Calculations on barium oxide [P6$_{3}$mc, #186] with HSE06 yield a theoretical band gap of 3.54 eV. Experimentally, BaO (Fm-3m) has a band gap of 3.9 eV.
With PBEsol+DMFT, we obtain for trigonal HfMoSe₃Te [P3m1, no. 156] a theoretical band gap of 0.00 eV.